First-principles data

intermetallic CoIn in P6/mmm, no. 191; r2SCAN; density: 8.13 g cm⁻³; energy above the lowest-energy combination of other phases: 25 meV/atom; cohesion energy: 3.55 eV atom⁻¹; density of states at the Fermi level: 0.53 per eV per atom
Ag2ZnSiSe2S2 in C2; r2SCAN; net magnetic moment μ: 0.0 μ_B/atom
hafnium vanadate in Pa-3, no. 205; r²SCAN+U; calculated min. direct gap: 3.11 eV; bandgap calculated with spin–orbit coupling (SOC): 3.07 eV
Ba2InO3Cl in P4/nmm, temperature: 600, bands: hse06, carriers: holes, doping: 19; AMSET without the carriers' screening of phonons (r²SCAN's bands fitted to HSE06's, with spin-orbit coupling); μh (AMSET, 600 K): 3 cm2/V·s; AMSET-calculated p-type mobility at 600 K along the axis with the second-highest mobility: 4 cm2/V·s; fraction of hole scattering due to polar phonons in the pure crystal at 600 K: 99 %; Fröhlich scattering rate for holes in the pristine material at 600 K: 728.0 per ps; μh (p = 10¹⁹ cm⁻³, 600 K, AMSET): 3 cm2/V·s; p-type conductivity at p = 10¹⁹ cm⁻³ and 600 K (AMSET): 4 S/cm
Sr10MnRu4O20 in I4/m; r2SCAN (remark: the magnetic order is undecided); net magnetic moment μ: 0.4 μ_B/atom
intermetallic TaFePt6 in P4/mmm, no. 123; r2SCAN; net magnetic moment μ: 0.0 μ_B/atom
Sc4BSe3 in Cmmm, no. 65; linear response in r²SCAN; λe-ph: 0.23
strontium zinc selenide SrZnSe2 in Amm2, no. 38, spin polarisation off; r²SCAN+rVV10; density: 4.90 g cm⁻³; cohesion energy: 3.72 eV atom⁻¹
intermetallic YZrPt6 in P4/mmm, no. 123; r2SCAN; bulk elastic modulus: 210 GPa
barium aluminum germanide Ba2Al3Ge in Pmm2, no. 25, (1 1 0) face; r2SCAN; work function: 3.0 eV
Mn7F16 in C2/m; HSE06; HSE06 integrated intensity of the strongest infrared band: 699 km/mol per formula unit; total IR intensity per unit volume (HSE06): 20.57 km/mol per Å³; relative contribution of the most intense peak to the total infrared intensity at the HSE06 level: 11 %; frequency of the highest optical mode at Γ calculated with the HSE06 hybrid functional, neglecting LO–TO splitting: 623 cm-1
zirconium zinc nitride Zr2ZnN in P6_3/mmc, no. 194; r²SCAN, with independent particles; Im(ñ) of the film at 248 nm: 1.44; optical constant n of the film at a wavelength of 248 nm: 2.14
intermetallic PrY3Zn2 in P2_1/m, no. 11; r2SCAN; ratio of the second-largest to the largest principal plasma energy: 0.86; solar absorptance αs (flat surface): 42 %; visible light transmission (VLT) at 10 nm film thickness: 29 %; −ε1/ε2 at 633 nm: 0.25; optical reflectivity at a wavelength of 633 nm: 58 %; reflectivity difference ΔR between polarisations at λ = 633 nm: 15 points
NaCaYMoO6 in P2_1, no. 4; r2SCAN; volume: 13 Å³/atom
LiPN2 in I-42d; DD-r²SCANH; calculated energy band gap: 6.2 eV
Hf2SiAs3 in P-4m2, no. 115; the bands' velocities (r²SCAN, with PBEsol's spin-orbit correction); r²SCAN intraband plasma frequency with spin-orbit coupling correction, if any: 3.74 eV